Computed values

| crystal | space group | method | formation energy [eV per atom] |
|---|---|---|---|
| Ra3Tc2O9 | R-3m, no. 166 | r2SCAN | -2.29 |
| ordered Cs0.25Na0.5Li0.25Cl | Cmcm, no. 63 | r2SCAN+rVV10 | -2.17 |
| SrPdZn2 | Cmcm, no. 63 | r2SCAN | -0.48 |
| CsTcBr6 | C2/m | r2SCAN+rVV10 | -0.85 |
| Ca2Zn3Ge | Fmmm | r2SCAN | -0.44 |
| SrRh3Al2 | P6/mmm, no. 191 | r2SCAN | -0.78 |
| β-pyrochlore KOs2O6 | - | r2SCAN | -1.31 |
| Rb2TbHoO4 | P2/m, no. 10 | r2SCAN | -2.97 |
| Ta4FeNi | P4/mcc, no. 124 | r2SCAN | -0.14 |
| Ge4SiSe6 | Cc | r2SCAN+rVV10 | -0.18 |
| CsRbAgCl4 | Cmcm, no. 63 | r2SCAN+rVV10 | -1.63 |
| Zr4Cr | I4/m, no. 87 | r2SCAN | 0.12 |